Q: What does r²SCAN ΔSCF on r²SCAN+rVV10 geometries give for a C atom (bonded to 3 H and Ga; one of 2 alike) of gaseous isopropoxodimethylgallium (GaMe2(OiPr)) (isolated molecule) (remark: its lab check passed, but lacked some of these elements)?
A: The vacuum-referenced C 1s core-level binding energy calibrated against one experimental peak is 289.82 eV, the ΔBE(C 1s) vs. gas-phase CH4 (reference C bonded to 4 H) is -1.02 eV, the C 1s initial-state shift vs. C bound to 4 H in CH4(g) is 0.08 eV and the screening contribution to the C 1s binding energy shift with respect to C bound to 4 H atoms in gaseous CH4 is -1.10 eV.

Task: estimate the ωB97X-D3(BJ) result for the initial complex formed by RhCl(CO)2 and Si2Cl6 en route to Rh(SiCl3)(CO)2 and SiCl4 via gas-phase silylation (spin multiplicity 1).
Answer: separation of the silicon and chlorine atoms between which the reaction forms a bond 3.16 Å and Mayer bond order of the new Si–Cl bond made by the reaction 0.09

Task: estimate the r²SCAN with semicore states result for an O atom (bonded to 1 In and 2 Ga at 1.85 to 2.23 Å) in amorphous ternary oxide containing indium and gallium in a mole ratio of 1 to 2 (pristine structure from quench run 1) (remark: such values missed their lab check; a learned potential made the glass).
Answer: C_Q(¹⁷O) -3.87 MHz

Task: estimate the rev-vdW-DF2 result for Al(CH3)3I adsorbed on Al-terminated Al3Ti(110).
Answer: adsorbate net charge from Bader charge analysis -0.78 e, Δφ on adsorption at 1.4 nm² per adsorbate 0.41 eV and highest unscaled harmonic adsorbate frequency ω_max 3044 1/cm

Task: estimate the r²SCAN-D4//ωB97X-D3(BJ) result for the gas-phase dissociative ionization e⁻ + RuCpEt(CO)2 → RuCp(CO)2⁺ + C2H5 + 2 e⁻ (remark: not checked against measurements).
Answer: thermodynamic threshold (T = 0 K) 9.10 eV

Q: What does PBE0-D3(BJ)//ωB97X-D3(BJ) give for the gas-phase dissociative electron attachment e⁻ + RhCp(thf) → Rh(thf)⁻ (as loosely held pieces) + Cp (thf: tetrahydrofuran) (remark: not checked against measurements)?
A: The thermodynamic threshold (T = 0 K) is 2.59 eV.

Task: estimate the transition-state theory on ωB97M-V//r²SCAN+rVV10 result for dicarbonyl(cyclopentadienyl)(ethyl)ruthenium adsorbed on hydroxylated (-111) surface of monoclinic ZrO2, with 4.5 bridging OH groups per nm² (1.33 nm² supercell, gas pressure 10 Pa) (remark: not checked against measurements).
Answer: log10(θ) at adsorption-desorption equilibrium for the intact molecule, 250 °C, reactions ignored -6.4

Task: estimate the DFT-HSE06 result for an As_O center in β-Ga2O3 (C2/m, no. 12) (O site surrounded by 3 Ga atoms averaging 1.91 Å away, m_tot(q = +2) = 1 μB, m_tot(q = +1) = 0 μB, q = +1 not in its ground-state configuration) (remark: one charge is never the lowest (negative U)).
Answer: transition level ε(2+/+) measured from the VBM 2.20 eV and transition level ε(2+/+) measured down from the CBM 2.01 eV